Computed values

trigonal AgAlSe<sub>2</sub> (P3m1), -1.5% strain applied along the [1-100] axis; HSE06; mean lateral strain ε<sub>lat</sub>: 0.404 %
tetragonal Fr<sub>2</sub>MoOI<sub>5</sub> (I4mm), -1.5% strain applied along the [110] axis; HSE06 (remark: not the ground state); mean lateral strain ε<sub>lat</sub>: 0.597 %